| Formula | Symmetry | Case | Functional | Result |
|---|---|---|---|---|
| Zr6C5 | C2/m | neutral C vacancy (site 1 of 3), 33-atom cell | r²SCAN | average displacement of first-nearest-neighbor atoms away from the defect site 0.084 Å; maximum displacement of a host atom from its unrelaxed position 0.120 Å |
| Ga2AlAs3 | R3 | neutral V_Al center (site 1 of 2), 48-atom simulation cell | r²SCAN | average displacement of first-nearest-neighbor atoms away from the defect site -0.200 Å; maximum displacement of a host atom from its unrelaxed position 0.242 Å |
| Y3RhZn2 | P4/mmm | neutral V_Y center (8-fold site), 24-atom simulation cell | r²SCAN | average displacement of first-nearest-neighbor atoms away from the defect site -0.276 Å; maximum displacement of a host atom from its unrelaxed position 0.283 Å |
| Ti3S5Te | P3m1 | neutral S vacancy (site 5 of 5), 36-atom cell | r²SCAN+D3(BJ) | average displacement of first-nearest-neighbor atoms away from the defect site 0.232 Å; maximum displacement of a host atom from its unrelaxed position 0.236 Å |
| MgSc2Ge2 | P4/mbm | neutral V_Mg center, 30-atom simulation cell | r²SCAN | average displacement of first-nearest-neighbor atoms away from the defect site -0.039 Å; maximum displacement of a host atom from its unrelaxed position 0.062 Å |
| Sr2Pd6BSi | C2/m | neutral V_Sr center, 30-atom simulation cell | r²SCAN | average displacement of first-nearest-neighbor atoms away from the defect site -0.028 Å; maximum displacement of a host atom from its unrelaxed position 0.251 Å |
| CoCNO2H5Cl2 | C2/c | neutral V_O center, 48-atom simulation cell | r²SCAN+rVV10 | average displacement of first-nearest-neighbor atoms away from the defect site -0.842 Å; maximum displacement of a host atom from its unrelaxed position 1.510 Å |
| Ti4V2C3N3 | P3m1 | neutral C_N center (site 2 of 3), 48-atom simulation cell | r²SCAN | average displacement of first-nearest-neighbor atoms away from the defect site -0.009 Å |